Simulation summary

Compound & Symmetry & Theory & Result \\
\hline
Co2Si-type distrontium germanide & - & the study of doping limits (r²SCAN, against HSE06's band edges) & E$_C$ − E$_F$ at the n-type doping limit -0.61 eV; E$_F$ − E$_V$ at the p-type doping limit -0.29 eV \\
HgAg$_2$GeSe$_3$S & No. 8 & the study of doping limits (r²SCAN+rVV10, against HSE06's band edges) & E$_C$ − E$_F$ at the n-type doping limit 0.01 eV; E$_F$ − E$_V$ at the p-type doping limit 0.26 eV \\
8H-zinc sulfide & - & the study of doping limits (r²SCAN+rVV10, against HSE06's band edges) & E$_C$ − E$_F$ at the n-type doping limit 0.26 eV; E$_F$ − E$_V$ at the p-type doping limit -0.36 eV; larger of the n-type and p-type doping limits 0.26 eV \\
BaSnAs$_2$O$_8$ & No. 12 & the study of doping limits (r²SCAN, against HSE06's band edges) & E$_C$ − E$_F$ at the n-type doping limit 0.58 eV \\